Simulation summary

## ZrHf3CN3 (space group Immm, #71)
PET-MAD-S 1.6 (machine-learned potential) results
formation enthalpy: -1.77 eV per atom